{"formula": "trigonal PuNiGa", "sg": "P31m", "case": "tantalum substituting for plutonium, 1 in 9", "xc": "MACE-MPA-0 (machine-learned potential)", "remark": "not the ground state", "substitution energy [eV]": 0.83}